Computed values

## Cr2Co (I4/mmm)
HSE06 results
remark: doubtful: it includes the strain energy of another functional's geometry
enthalpy of formation: 1.11 eV/atom

## MnCo2Sn (Fm-3m), Ni at the Co position (Ni_Co), substitution level 1/16
PBEsol results
density of electronic states g(E) within roughly 0.4 eV on either side of the Fermi level: 0.447 states/eV per atom
cell spin magnetic moment: 41.04 μB
highest spin magnetic moment among all atomic sites: 3.216 μB

## Sr2Pd3InGe4 (C222), Si at the Ge position (Si_Ge) (site 2 of 3), substitution level 1/12
HSE06 results
energy of substitution: -0.02 eV

## SrCa2LaNi (P4/mmm)
SOGGA results
density of electronic states g(E) within roughly 0.4 eV on either side of the Fermi level: 0.943 states/eV per atom

## GaAl6BN8 (P-4m2), Mg at the Al position (Mg_Al) (site 2 of 2), substitution level 1/12
r²SCAN results
cell parameter a: 6.137 angstrom
cell parameter along the c axis: 4.268 angstrom
average distance from the impurity site to the 4 nearest atoms: 2.032 angstrom
per-atom volume change ΔV/V_0: 1.326 %

## YScAuAg (F-43m), neutral vacancy on the Sc sublattice (V_Sc), 32-site supercell
r²SCAN results
density of electronic states g(E) within roughly 0.4 eV on either side of the Fermi level: 0.690 states/eV per atom

## MgMn2Cl6 (C2/m), neutral Mg vacancy, 36-atom cell, from the pure elements
rVV10 results
remark: not the ground state
ΔE_f: 4.76 eV

## ordered Hf0.6Zr0.4Se2 (C2/m), nanosheet, layer count 2
r2SCAN+D3(BJ) results
ionization potential (IP): 5.90 eV

## ZrSnSe4 (Cmc21), Hf substituting for Zr, 1 in 6
HSE06+D3(BJ) results
theoretical largest gap near E_F: 1.034 eV
theoretical occupied-unoccupied gap: 1.034 eV

## HfNbCN (P3m1)
PBEsol results
density of electronic states g(E) within roughly 0.4 eV on either side of the Fermi level: 0.332 states/eV per atom

## Ta2NbWCo8 (P3m1), neutral antisite Nb on the Ta sublattice (Nb_Ta) (next to 12 Co, 3 Ta and 1 W), 36-site supercell
PBEsol results
density of electronic states g(E) within roughly 0.4 eV on either side of the Fermi level: 1.473 states/eV per atom
cell spin magnetic moment: 0.001 μB
highest spin magnetic moment among all atomic sites: 0.000 μB

## SrMgAgZn (R3m), (11-20) surface, 4.7 Å film
r²SCAN results
work function Φ: 3.08 eV

## ZrNH (F-43m)
HISS results
theoretical direct gap E_g,dir: 3.515 eV

## FeRhPdZn (F-43m), (110) surface, 6.3 Å film
HISS results
density of electronic states g(E) within roughly 0.2 eV on either side of the Fermi level: 0.200 states/eV per atom
spin polarization around the Fermi energy: 7.32 %
highest spin magnetic moment among all atomic sites: 3.708 μB

## Mg4Au3Ga (P4/mmm), (110) surface, film thickness 6.9 Å
PBEsol results
remark: doubtful
density of electronic states g(E) within roughly 0.2 eV on either side of the Fermi level: 0.350 states/eV per atom

## SrCaMg4As2P2 (Cmmm)
MACE-MPA-0 (machine-learned potential) results
maximum phonon frequency at Γ (simulation cell): 329.8 1/cm